amorphous Si45B32Al23 oxide
functional: r2SCAN+rVV10
remark: a learned potential made the glass; the cells have voids
harmonic phonon specific heat at 100 K: 0.288 J/g·K
harmonic phonon specific heat at 150 K: 0.443 J/g·K
harmonic phonon specific heat at 200 K: 0.577 J/g·K
harmonic phonon specific heat at 250 K: 0.691 J/g·K
harmonic phonon specific heat at 300 K: 0.788 J/g·K
harmonic phonon specific heat at 400 K: 0.938 J/g·K

amorphous Co47Fe30P23
functional: DFT-r2SCAN
remark: a learned potential made the glass
harmonic phonon specific heat at 100 K: 0.242 J/g·K
harmonic phonon specific heat at 150 K: 0.335 J/g·K
harmonic phonon specific heat at 200 K: 0.387 J/g·K
harmonic phonon specific heat at 250 K: 0.416 J/g·K
harmonic phonon specific heat at 300 K: 0.435 J/g·K
harmonic phonon specific heat at 400 K: 0.455 J/g·K

amorphous SiO2-Al2O3-B2O3 (16.9 mol% Al2O3 and 8.1 mol% B2O3, balance SiO2)
functional: r2SCAN+rVV10
remark: a learned potential made the glass
harmonic phonon specific heat at 100 K: 0.270 J/g·K
harmonic phonon specific heat at 150 K: 0.426 J/g·K
harmonic phonon specific heat at 200 K: 0.558 J/g·K
harmonic phonon specific heat at 250 K: 0.670 J/g·K
harmonic phonon specific heat at 300 K: 0.763 J/g·K
harmonic phonon specific heat at 400 K: 0.906 J/g·K

amorphous Ge11Se18Te71
functional: r2SCAN+rVV10
remark: a learned potential made the glass
harmonic phonon specific heat at 100 K: 0.178 J/g·K
harmonic phonon specific heat at 150 K: 0.199 J/g·K
harmonic phonon specific heat at 200 K: 0.207 J/g·K
harmonic phonon specific heat at 250 K: 0.212 J/g·K
harmonic phonon specific heat at 300 K: 0.215 J/g·K
harmonic phonon specific heat at 400 K: 0.217 J/g·K

amorphous Zn46In26Hf15Ga13 oxide
functional: r2SCAN+rVV10
remark: a learned potential made the glass
harmonic phonon specific heat at 500 K: 0.453 J/g·K
harmonic phonon specific heat at 600 K: 0.466 J/g·K

amorphous In2O3-SiO2-MgO-ZnO (26.6 mol% In2O3, 17.7 mol% MgO and 17.7 mol% ZnO, balance SiO2)
functional: r2SCAN+rVV10
remark: a learned potential made the glass
harmonic phonon specific heat at 100 K: 0.202 J/g·K
harmonic phonon specific heat at 150 K: 0.300 J/g·K
harmonic phonon specific heat at 200 K: 0.376 J/g·K
harmonic phonon specific heat at 250 K: 0.435 J/g·K
harmonic phonon specific heat at 300 K: 0.480 J/g·K
harmonic phonon specific heat at 400 K: 0.542 J/g·K

amorphous La2O3-MgO-SiO2 (42.6 mol% MgO and 10.3 mol% SiO2, balance La2O3)
functional: r2SCAN+rVV10
remark: a learned potential made the glass
harmonic phonon specific heat at 100 K: 0.189 J/g·K
harmonic phonon specific heat at 150 K: 0.273 J/g·K
harmonic phonon specific heat at 200 K: 0.332 J/g·K
harmonic phonon specific heat at 250 K: 0.372 J/g·K
harmonic phonon specific heat at 300 K: 0.401 J/g·K
harmonic phonon specific heat at 400 K: 0.435 J/g·K

amorphous Co73Zr15Ni12
functional: DFT-r2SCAN
remark: a learned potential made the glass; some cells are partly ordered
harmonic phonon specific heat at 500 K: 0.381 J/g·K
harmonic phonon specific heat at 600 K: 0.384 J/g·K

amorphous SnO2-In2O3-SiO2-WO3 (10.9 mol% SiO2, 9.8 mol% WO3 and 9.3 mol% In2O3, balance SnO2)
functional: r2SCAN+rVV10
remark: a learned potential made the glass
harmonic phonon specific heat at 100 K: 0.159 J/g·K
harmonic phonon specific heat at 150 K: 0.235 J/g·K
harmonic phonon specific heat at 200 K: 0.295 J/g·K
harmonic phonon specific heat at 250 K: 0.341 J/g·K
harmonic phonon specific heat at 300 K: 0.375 J/g·K
harmonic phonon specific heat at 400 K: 0.421 J/g·K

amorphous Mg0.7Zn0.3
functional: DFT-r2SCAN
remark: a learned potential made the glass; some cells are partly ordered
harmonic phonon specific heat at 100 K: 0.433 J/g·K
harmonic phonon specific heat at 150 K: 0.544 J/g·K
harmonic phonon specific heat at 200 K: 0.597 J/g·K
harmonic phonon specific heat at 250 K: 0.625 J/g·K
harmonic phonon specific heat at 300 K: 0.641 J/g·K
harmonic phonon specific heat at 400 K: 0.658 J/g·K

amorphous Nb2O5-TiO2 (33.3 mol% Nb2O5, balance TiO2)
functional: r2SCAN+rVV10
remark: a learned potential made the glass
harmonic phonon specific heat at 100 K: 0.215 J/g·K
harmonic phonon specific heat at 150 K: 0.337 J/g·K
harmonic phonon specific heat at 200 K: 0.433 J/g·K
harmonic phonon specific heat at 250 K: 0.505 J/g·K
harmonic phonon specific heat at 300 K: 0.559 J/g·K
harmonic phonon specific heat at 400 K: 0.629 J/g·K

amorphous Si0.67N0.33 (ρ = 2.723 g/cm³)
functional: r2SCAN+rVV10
remark: a learned potential made the glass
harmonic phonon specific heat at 100 K: 0.230 J/g·K
harmonic phonon specific heat at 150 K: 0.391 J/g·K
harmonic phonon specific heat at 200 K: 0.524 J/g·K
harmonic phonon specific heat at 250 K: 0.629 J/g·K
harmonic phonon specific heat at 300 K: 0.711 J/g·K
harmonic phonon specific heat at 400 K: 0.824 J/g·K

amorphous Si0.84Ba0.06Al0.05B0.05OxNy (N/(N+O) = 0.8)
functional: r2SCAN+rVV10
remark: a learned potential made the glass
harmonic phonon specific heat at 100 K: 0.175 J/g·K
harmonic phonon specific heat at 150 K: 0.308 J/g·K
harmonic phonon specific heat at 200 K: 0.431 J/g·K
harmonic phonon specific heat at 250 K: 0.539 J/g·K
harmonic phonon specific heat at 300 K: 0.630 J/g·K
harmonic phonon specific heat at 400 K: 0.767 J/g·K

amorphous Ta65Sc35 oxide
functional: r2SCAN+rVV10
remark: a learned potential made the glass
harmonic phonon specific heat at 100 K: 0.142 J/g·K
harmonic phonon specific heat at 150 K: 0.216 J/g·K
harmonic phonon specific heat at 200 K: 0.273 J/g·K
harmonic phonon specific heat at 250 K: 0.315 J/g·K
harmonic phonon specific heat at 300 K: 0.347 J/g·K
harmonic phonon specific heat at 400 K: 0.389 J/g·K

amorphous Fe64Si19Zr17
functional: DFT-r2SCAN
remark: a learned potential made the glass
harmonic phonon specific heat at 100 K: 0.231 J/g·K
harmonic phonon specific heat at 150 K: 0.315 J/g·K
harmonic phonon specific heat at 200 K: 0.360 J/g·K
harmonic phonon specific heat at 250 K: 0.386 J/g·K
harmonic phonon specific heat at 300 K: 0.401 J/g·K
harmonic phonon specific heat at 400 K: 0.418 J/g·K

amorphous Ge42Te58
functional: r2SCAN+rVV10
remark: a learned potential made the glass
harmonic phonon specific heat at 500 K: 0.236 J/g·K
harmonic phonon specific heat at 600 K: 0.237 J/g·K

amorphous In0.66Sn0.34O1.67
functional: r2SCAN+rVV10
remark: a learned potential made the glass
harmonic phonon specific heat at 500 K: 0.422 J/g·K
harmonic phonon specific heat at 600 K: 0.434 J/g·K

amorphous Ge35Se15Sn15Te35
functional: r2SCAN+rVV10
remark: a learned potential made the glass
harmonic phonon specific heat at 500 K: 0.247 J/g·K
harmonic phonon specific heat at 600 K: 0.248 J/g·K

amorphous Ta2O5-SiO2-La2O3 (38.7 mol% SiO2 and 10.5 mol% La2O3, balance Ta2O5)
functional: r2SCAN+rVV10
remark: a learned potential made the glass
harmonic phonon specific heat at 500 K: 0.399 J/g·K
harmonic phonon specific heat at 600 K: 0.416 J/g·K

amorphous As20Ge36Se44
functional: r2SCAN+rVV10
remark: a learned potential made the glass
harmonic phonon specific heat at 500 K: 0.322 J/g·K
harmonic phonon specific heat at 600 K: 0.324 J/g·K

amorphous Al54Na25P11Si10 oxide
functional: r2SCAN+rVV10
remark: a learned potential made the glass
harmonic phonon specific heat at 100 K: 0.307 J/g·K
harmonic phonon specific heat at 150 K: 0.473 J/g·K
harmonic phonon specific heat at 200 K: 0.608 J/g·K
harmonic phonon specific heat at 250 K: 0.719 J/g·K
harmonic phonon specific heat at 300 K: 0.807 J/g·K
harmonic phonon specific heat at 400 K: 0.934 J/g·K

amorphous Si62C38 at 2.430 g/cm³
functional: r2SCAN+rVV10
remark: a learned potential made the glass
harmonic phonon specific heat at 500 K: 0.957 J/g·K
harmonic phonon specific heat at 600 K: 1.00 J/g·K

amorphous In2O3-HfO2 (40 mol% HfO2, balance In2O3)
functional: r2SCAN+rVV10
remark: a learned potential made the glass
harmonic phonon specific heat at 500 K: 0.380 J/g·K
harmonic phonon specific heat at 600 K: 0.391 J/g·K

amorphous Ni55Co34Ta11
functional: DFT-r2SCAN
remark: a learned potential made the glass; some cells are partly ordered
harmonic phonon specific heat at 100 K: 0.196 J/g·K
harmonic phonon specific heat at 150 K: 0.260 J/g·K
harmonic phonon specific heat at 200 K: 0.291 J/g·K
harmonic phonon specific heat at 250 K: 0.308 J/g·K
harmonic phonon specific heat at 300 K: 0.319 J/g·K
harmonic phonon specific heat at 400 K: 0.329 J/g·K